With RPBE, we obtain for the (110) surface of Mn3Si (space group Fm-3m) (remark: on (110), next to Mn) a RPBE activation energy for N<sub>2</sub> dissociation from the gas phase of 0.75 eV and a RPBE transition-state energy for N<sub>2</sub> dissociation of 0.755 eV.

Calculations on the (010) surface of Hf<sub>3</sub>BN<sub>2</sub> (space group Immm) with RPBE (remark: on (010), next to B and Hf) yield a RPBE activation energy for N<sub>2</sub> dissociation from the gas phase of 1.32 eV and an E<sub>ads</sub>(dissociated N<sub>2</sub>, adjacent fragments, RPBE) of -2.35 eV.

Calculations on the (101) surface of Ru<sub>2</sub>Ir<sub>2</sub>PtB<sub>5</sub> (space group Imm2) with RPBE (remark: on the Pt side of (101), next to B and Ru) yield a RPBE activation energy for N<sub>2</sub> dissociation from the gas phase of 2.43 eV.

With RPBE, we obtain for the (110) surface of B2 ScZn (space group Pm-3m) (remark: on (110), next to Sc and Zn) a RPBE activation energy for N<sub>2</sub> dissociation from the gas phase of 0.16 eV and an E<sub>ads</sub>(dissociated N<sub>2</sub>, adjacent fragments, RPBE) of -3.18 eV.

Calculations on the (11-20) surface of MgTi<sub>3</sub>Co<sub>4</sub> (space group R-3m) with RPBE (remark: on (11−20), with the saddle 0.36 eV below the gas) yield a RPBE activation energy for N<sub>2</sub> dissociation from the gas phase of 0.00 eV.